First-principles data

monoclinic LiBO2 | PBEsol (remark: doubtful) | hole eff. mass (directional harmonic avg.) 2.141 m_e